* amorphous In-Ga-Zn-O (In:Ga:Zn = 10:1:1): DFT (r2SCAN) (remark: a learned potential made the glass) P(CN = 3) for O 36 %, P(CN = 4) for O 64 %, P(CN = 5) for O 0 %